Within r²SCAN, Zr13Bi3 in Amm2 is found to have an electron occupation of the 4d subshell per zirconium atom of 3.1, a barycentre of the filled part of the Zr 4d band referenced to the Fermi energy of -1.38 eV, an electron occupation of the 6s subshell per bismuth atom of 1.6, a barycentre of the filled part of the Bi 6s band referenced to the Fermi energy of -11.66 eV, an electron occupation of the 6p subshell per bismuth atom of 3.6 and a barycentre of the filled part of the Bi 6p band referenced to the Fermi energy of -3.49 eV.

RbLi2AcI6 in R-3 was studied in r2SCAN+rVV10, where its calculated band gap equals 4.28 eV.

Sr5MgZn4 in P4/mmm was studied in r²SCAN, where its average Bader volume per Sr atom equals 22.8 Å³, its average Bader volume per Mg atom equals 43.8 Å³ and its average Bader volume per Zn atom equals 37.3 Å³.

Within r²SCAN, LiTl2ScF6 in Fm-3m is found to have an average Bader volume per Li atom of 3.4 Å³, an average Bader volume per Tl atom of 24.9 Å³, an average Bader volume per Sc atom of 8.0 Å³ and an average Bader volume per F atom of 13.9 Å³.

Within r2SCAN+rVV10, K3U2ZrS6 in C2/m is found to have a formation enthalpy of -1.76 eV per atom.

Within r²SCAN, Sc5CS5 in C2/m is found to have a C-site Vzz of 1.24 ×10²¹ V/m² and an EFG asymmetry (C) of 0.04.

Within r²SCAN, langasite-type La3Ga5ZrO14 is found to have an in-plane electron effective mass m*ab of 0.54 m_0 and a conduction-band effective mass along c of 0.40 m_0.

Within r²SCAN, Y5PuS6 in C2/m is found to have a volume of 21.3 Å³/atom.